Simulation summary

| Formula | Symmetry | Functional | Volume [Å3/atom] |
|---|---|---|---|
| PbSnBr4 | R-3m | DFT (LDA) | 31.8 |